First-principles data

When HfZrSnTe6 in P3m1 is calculated with rVV10, the bulk elastic modulus is 29 GPa.

We ran HSE06 on Sr3In4 intermetallic in Immm and found that its bulk elastic modulus is 27 GPa.

We ran PET-OMat-S (machine-learned potential) on ScRhNiCu intermetallic in F-43m and found that its bulk elastic modulus is 139 GPa.

When HfZr2Ag in P4/mmm is calculated with PET-OMat-S (machine-learned potential), the bulk elastic modulus is 100 GPa.

We ran PET-MAD-S 1.6 (machine-learned potential) on AuBa2O2Cl in R-3m and found that its bulk elastic modulus is 44 GPa.

When RhSn2 intermetallic in Fm-3m is calculated with r2SCAN, the bulk elastic modulus is 114 GPa.

When MgNiCuZn intermetallic in F-43m is calculated with PBEsol, the bulk elastic modulus is 116 GPa.

We ran PBEsol on RhIn2 intermetallic in I4/mcm and found that its bulk elastic modulus is 94 GPa.

When PtPd2Al in P4/mmm is calculated with rev-vdW-DF2, the bulk elastic modulus is 194 GPa.

We ran PBEsol on Au6Ag in P4/mmm and found that its bulk elastic modulus is 146 GPa.

When Ca2AuAg intermetallic in P4/mmm is calculated with HSE06, the bulk elastic modulus is 41 GPa.

We ran HSE06 on TiPd2In intermetallic in Fm-3m and found that its bulk elastic modulus is 157 GPa.

When MgTl2Se4 (magnesium thallium selenide) in R-3m is calculated with rVV10, the bulk elastic modulus is 32 GPa.

We ran PBEsol on ordered MoSi0.5Ge0.5 in Cmmm and found that its bulk elastic modulus is 200 GPa.

When Mg2YPd2 in I4/mmm is calculated with HSE06, the bulk elastic modulus is 77 GPa.

We ran SevenNet-l3i5 (machine-learned potential) on Na2PbCdCl6 in R3 and found that its bulk elastic modulus is 23 GPa.

We ran HSE03 on YRu2GeAs in I4mm and found that its bulk elastic modulus is 155 GPa.

We ran HSE06 on ScRhPt2 intermetallic in P4/mmm and found that its bulk elastic modulus is 218 GPa.

When Cs2TeN2 in R-3m is calculated with LDA, the bulk elastic modulus is 16 GPa.

When cubic perovskite CaNbO3 in Pm-3m is calculated with PBEsol, the bulk elastic modulus is 192 GPa.

We ran PBEsol on ordered SrLaAgSe1.5S1.5 in Cm and found that its bulk elastic modulus is 50 GPa.

We ran r2SCAN on YZn2 in Imma and found that its bulk elastic modulus is 73 GPa.

We ran LDA on Ge2S3 in C2/m and found that its bulk elastic modulus is 49 GPa.

When Cs3PS3 in R3m is calculated with PBEsol, the bulk elastic modulus is 15 GPa.